Computed values

According to harmonic transition-state theory on r2SCAN+rVV10//rev-vdW-DF2, the reaction CH3CN* + O* → CH2CN* + OH* on Co(0001) (remark: the same calculation in rev-vdW-DF2 missed its lab check on barriers) has a log10 of the forward rate coefficient in s⁻¹ per surface site at 200 °C, for unit coverages of the reactants of 0.2, a log10 of the forward rate coefficient in s⁻¹ per surface site at 300 °C, for unit coverages of the reactants of 2.4, a log10 of the forward rate coefficient in s⁻¹ per surface site at 400 °C, for unit coverages of the reactants of 4.0 and a common logarithm of the rate constant of the back reaction in s⁻¹ per site, at 300 °C and unit coverages of 6.5.
According to harmonic transition-state theory on rev-vdW-DF2, cyclo[C(CHCH₂)CCCHCH]* → cyclo[C(CHCH)CCCHCH]* + H* on Ru(101̄5) (remark: this method missed its lab check on barriers) has a log10(kf/s⁻¹) at 200 °C of 8.3, a log10(kf/s⁻¹) at 300 °C of 9.0, a log10(kf/s⁻¹) at 400 °C of 9.6 and a common logarithm of the rate constant of the back reaction in s⁻¹ per site, at 300 °C and unit coverages of 6.3.
According to harmonic transition-state theory on rev-vdW-DF2, the elementary step CH₂CHCO* + O* → CH₂CCO* + OH* on Rh(111) (remark: this method missed its lab check on barriers) has a log10 of the forward rate coefficient in s⁻¹ per surface site at 200 °C, for unit coverages of the reactants of -2.0, a log10 of the forward rate coefficient in s⁻¹ per surface site at 300 °C, for unit coverages of the reactants of 0.9, a log10 of the forward rate coefficient in s⁻¹ per surface site at 400 °C, for unit coverages of the reactants of 2.9 and a common logarithm of the rate constant of the back reaction in s⁻¹ per site, at 300 °C and unit coverages of 3.6.
According to harmonic transition-state theory on optB88-vdW//rev-vdW-DF2, scission of surface-bound Co(CO)₃(NO) into surface-bound Co(CO)₂(NO) and CO on the Al/Co termination of CoAl(110) (remark: the same calculation in rev-vdW-DF2 missed its lab check on barriers) has a log10(kf/s⁻¹) at 200 °C of 9.6, a log10(kf/s⁻¹) at 300 °C of 10.0, a log10(kf/s⁻¹) at 400 °C of 10.3, a common logarithm of the rate constant of the back reaction in s⁻¹ per site, at 300 °C and unit coverages of -1.5 and a log₁₀ of the surface reaction probability per collision from the gas phase at 300 °C of 0.0.